When Rh single atom + V_S(top) + V_S(bottom), nearest pair, in free-standing 1T-TiS2 monolayer is calculated with RPBE on r²SCAN+rVV10 geometries (remark: not checked against measurements; the empty opening is metastable; a trap on the path costs more to leave; assumes that the spin changes freely), the barrier to pass through the sheet from where it lands is 0.45 eV.